crystal; case; functional; remark; d(Mo–Br) at the transition state for the bond being cleaved [Å]; imaginary frequency of the transition state (magnitude, rigid slab) [1/cm]; net Bader charge of the adsorbate at the transition state [e]; zero-point energy correction to the forward activation energy [eV]
the reaction MoBr4* → MoBr3* + Br* on Si-terminated Mo3Si(110) precovered with 7.4 Cl per nm²; 1.35 nm² cell; rev-vdW-DF2; the layer rearranges into a higher form than its reference, and a lower one may exist; 3.93; 13; 0.01; 0.00